Simulation summary

cubic lead magnesium tungstate by a calculation of effective masses (r2SCAN on HSE06's structure, without spin-orbit coupling) → ⟨mh*⟩ (r²SCAN) 0.53 mₑ, m*_DOS,e 2.64 mₑ, m*e along the lightest axis 1.23 mₑ, electron effective mass in the heaviest direction 1.23 mₑ, vertical energy gap from the conduction band edge to the next band up 0.00 eV, hole density-of-states effective mass 1.21 mₑ
BaSrBiTaO6 (space group R3) by a calculation of effective masses (r2SCAN on HSE06's structure, without spin-orbit coupling) → ⟨mh*⟩ (r²SCAN) 0.62 mₑ, m*_DOS,e 2.12 mₑ, m*e along the lightest axis 0.71 mₑ, electron effective mass in the heaviest direction 0.80 mₑ, vertical energy gap from the conduction band edge to the next band up 0.58 eV, hole density-of-states effective mass 1.48 mₑ
MgBe2As2 (space group P-3m1) by a calculation of effective masses (r2SCAN on HSE06's structure, without spin-orbit coupling) → ⟨mh*⟩ (r²SCAN) 0.59 mₑ, m*_DOS,e 0.50 mₑ, m*e along the lightest axis 0.24 mₑ, electron effective mass in the heaviest direction 0.37 mₑ, vertical energy gap from the conduction band edge to the next band up 5.00 eV, hole density-of-states effective mass 1.04 mₑ
cassiterite (tin dioxide) by a calculation of effective masses (r2SCAN on HSE06's structure, without spin-orbit coupling) → ⟨mh*⟩ (r²SCAN) 1.58 mₑ, m*_DOS,e 0.22 mₑ, m*e along the lightest axis 0.20 mₑ, electron effective mass in the heaviest direction 0.24 mₑ, hole density-of-states effective mass 1.51 mₑ, mh* along the lightest direction 1.44 mₑ [measured: electron mass = 0.3 m_e (density-of-states)]
NaNbO2 (space group P63/mmc) by a calculation of effective masses (r2SCAN on HSE06's structure, without spin-orbit coupling) → ⟨mh*⟩ (r²SCAN) 0.72 mₑ, m*_DOS,e 4.19 mₑ, m*e along the lightest axis 1.09 mₑ, electron effective mass in the heaviest direction 1.64 mₑ, vertical energy gap from the conduction band edge to the next band up 0.37 eV, hole density-of-states effective mass 0.74 mₑ
Li₄SrP₂ (space group R3̄m, rhombohedral) by a calculation of effective masses (r2SCAN on HSE06's structure, without spin-orbit coupling) → ⟨mh*⟩ (r²SCAN) 0.64 mₑ, m*_DOS,e 1.28 mₑ, m*e along the lightest axis 0.34 mₑ, electron effective mass in the heaviest direction 0.56 mₑ, vertical energy gap from the conduction band edge to the next band up 1.31 eV, hole density-of-states effective mass 1.34 mₑ
BaCa₆O₇ (space group Immm, orthorhombic) by a calculation of effective masses (r2SCAN on HSE06's structure, without spin-orbit coupling) → ⟨mh*⟩ (r²SCAN) 0.78 mₑ, m*_DOS,e 1.44 mₑ, m*e along the lightest axis 0.41 mₑ, electron effective mass in the heaviest direction 9.91 mₑ, vertical energy gap from the conduction band edge to the next band up 0.44 eV, hole density-of-states effective mass 4.16 mₑ
Pb₂ScSbO₆ (lead scandium antimonate) (space group R3, rhombohedral) by a calculation of effective masses (r2SCAN on HSE06's structure, without spin-orbit coupling) → ⟨mh*⟩ (r²SCAN) 1.10 mₑ, m*_DOS,e 0.83 mₑ, m*e along the lightest axis 0.39 mₑ, electron effective mass in the heaviest direction 0.40 mₑ, vertical energy gap from the conduction band edge to the next band up 0.94 eV, hole density-of-states effective mass 2.94 mₑ
Ba₂CdWO₆ (space group P3̄m1, trigonal) by a calculation of effective masses (r2SCAN on HSE06's structure, without spin-orbit coupling) → ⟨mh*⟩ (r²SCAN) 4.86 mₑ, m*_DOS,e 3.54 mₑ, m*e along the lightest axis 0.63 mₑ, electron effective mass in the heaviest direction 19.89 mₑ, vertical energy gap from the conduction band edge to the next band up 0.73 eV, hole density-of-states effective mass 9.85 mₑ
Ba3Sc2WO9 (space group P-3m1) by a calculation of effective masses (r2SCAN on HSE06's structure, without spin-orbit coupling) → ⟨mh*⟩ (r²SCAN) 2.29 mₑ, m*_DOS,e 1.59 mₑ, m*e along the lightest axis 1.00 mₑ, electron effective mass in the heaviest direction 1.28 mₑ, vertical energy gap from the conduction band edge to the next band up 0.12 eV, hole density-of-states effective mass 2.92 mₑ
Ba2TiO3(TeO3) (space group R3m) by a calculation of effective masses (r2SCAN on HSE06's structure, without spin-orbit coupling) → ⟨mh*⟩ (r²SCAN) 1.00 mₑ, m*_DOS,e 1.43 mₑ, m*e along the lightest axis 1.57 mₑ, electron effective mass in the heaviest direction 1.75 mₑ, vertical energy gap from the conduction band edge to the next band up 0.26 eV, hole density-of-states effective mass 0.98 mₑ
NaGe₂N₃ (space group Cmc2₁, orthorhombic) by a calculation of effective masses (r2SCAN on HSE06's structure, without spin-orbit coupling) → ⟨mh*⟩ (r²SCAN) 2.30 mₑ, m*_DOS,e 0.28 mₑ, m*e along the lightest axis 0.26 mₑ, electron effective mass in the heaviest direction 0.31 mₑ, vertical energy gap from the conduction band edge to the next band up 1.97 eV, hole density-of-states effective mass 8.26 mₑ
Tl₃PS₄ (thallium tetrathiophosphate) (space group I4̄3m, cubic) by a calculation of effective masses (r2SCAN on HSE06's structure, without spin-orbit coupling) → ⟨mh*⟩ (r²SCAN) 1.98 mₑ, m*_DOS,e 5.60 mₑ, m*e along the lightest axis 0.97 mₑ, electron effective mass in the heaviest direction 0.97 mₑ, vertical energy gap from the conduction band edge to the next band up 0.32 eV, hole density-of-states effective mass 4.37 mₑ
MgCdTi2O6 (space group R3) by a calculation of effective masses (r2SCAN on HSE06's structure, without spin-orbit coupling) → ⟨mh*⟩ (r²SCAN) 1.93 mₑ, m*_DOS,e 12.07 mₑ, m*e along the lightest axis 3.00 mₑ, electron effective mass in the heaviest direction 6.22 mₑ, vertical energy gap from the conduction band edge to the next band up 0.32 eV, hole density-of-states effective mass 2.82 mₑ
chalcopyrite ZnSiAs2 (space group I-42d) by a calculation of effective masses (r2SCAN on HSE06's structure, without spin-orbit coupling) → ⟨mh*⟩ (r²SCAN) 0.35 mₑ, m*_DOS,e 0.56 mₑ, m*e along the lightest axis 0.30 mₑ, electron effective mass in the heaviest direction 0.66 mₑ, vertical energy gap from the conduction band edge to the next band up 0.16 eV, hole density-of-states effective mass 0.39 mₑ
cubic double perovskite barium zinc tungstate by a calculation of effective masses (r2SCAN on HSE06's structure, without spin-orbit coupling) → ⟨mh*⟩ (r²SCAN) 1.06 mₑ, m*_DOS,e 3.47 mₑ, m*e along the lightest axis 1.58 mₑ, electron effective mass in the heaviest direction 1.58 mₑ, vertical energy gap from the conduction band edge to the next band up 1.00 eV, hole density-of-states effective mass 9.88 mₑ
BiGeAsO₆ (space group P312, trigonal) by a calculation of effective masses (r2SCAN on HSE06's structure, without spin-orbit coupling) → ⟨mh*⟩ (r²SCAN) 0.61 mₑ, m*_DOS,e 0.44 mₑ, m*e along the lightest axis 0.39 mₑ, electron effective mass in the heaviest direction 0.62 mₑ, vertical energy gap from the conduction band edge to the next band up 1.27 eV, hole density-of-states effective mass 0.97 mₑ
3R-ZIS by r2SCAN → ⟨mh*⟩ (r²SCAN) 0.83 mₑ, m*_DOS,e 0.17 mₑ, m*e along the lightest axis 0.16 mₑ, electron effective mass in the heaviest direction 0.19 mₑ, vertical energy gap from the conduction band edge to the next band up 1.55 eV, hole density-of-states effective mass 2.43 mₑ
Li3AgSe2 (space group Ibam) by a calculation of effective masses (r2SCAN on HSE06's structure, without spin-orbit coupling) → ⟨mh*⟩ (r²SCAN) 0.74 mₑ, m*_DOS,e 0.78 mₑ, m*e along the lightest axis 0.38 mₑ, electron effective mass in the heaviest direction 0.50 mₑ, vertical energy gap from the conduction band edge to the next band up 0.16 eV, hole density-of-states effective mass 0.93 mₑ
InAlSiO₄ (space group P6₃, hexagonal) by a calculation of effective masses (r2SCAN on HSE06's structure, without spin-orbit coupling) → ⟨mh*⟩ (r²SCAN) 3.81 mₑ, m*_DOS,e 1.41 mₑ, m*e along the lightest axis 0.66 mₑ, electron effective mass in the heaviest direction 0.73 mₑ, vertical energy gap from the conduction band edge to the next band up 1.52 eV, hole density-of-states effective mass 9.22 mₑ
Cs2CdO2 (space group I4/mmm) by a calculation of effective masses (r2SCAN on HSE06's structure, without spin-orbit coupling) → ⟨mh*⟩ (r²SCAN) 2.16 mₑ, m*_DOS,e 0.80 mₑ, m*e along the lightest axis 0.37 mₑ, electron effective mass in the heaviest direction 1.29 mₑ, vertical energy gap from the conduction band edge to the next band up 1.93 eV, hole density-of-states effective mass 6.03 mₑ
BiCuW₂O₈ (space group P1̄, triclinic) by a calculation of effective masses (r2SCAN on HSE06's structure, without spin-orbit coupling) → ⟨mh*⟩ (r²SCAN) 5.56 mₑ, m*_DOS,e 3.26 mₑ, m*e along the lightest axis 0.91 mₑ, electron effective mass in the heaviest direction 3.00 mₑ, vertical energy gap from the conduction band edge to the next band up 0.63 eV, hole density-of-states effective mass 6.69 mₑ